Formula & Space group & Case & Theory & Remark & Result \\
\hline
monoclinic HfInNZr & P2/c & m/n superlattice, m = 2, n = 2 & vdW-DF2 & - & density of states N(E) averaged over approximately E$_F$ ± 0.4 eV 0.403 states/eV per atom \\
orthorhombic Ni$_8$VW & Pmmm & m/n superlattice, m = 1, n = 1 & r²SCAN-L & doubtful: the average over energy may be far from the value at the Fermi level itself, and can even change the other way & density of states N(E) averaged over approximately E$_F$ ± 0.4 eV 1.403 states/eV per atom \\
YCu3P2 & P-3m1 & - & hybrid DFT (HSE06) & - & density of states N(E) averaged over approximately E$_F$ ± 0.4 eV 0.048 states/eV per atom \\
HfPtCo4 & F-43m & - & SCAN+rVV10 & - & density of states N(E) averaged over approximately E$_F$ ± 0.4 eV 1.089 states/eV per atom; spin polarization around the Fermi energy -62.19 %; largest atomic spin magnetic moment 1.765 Bohr magnetons \\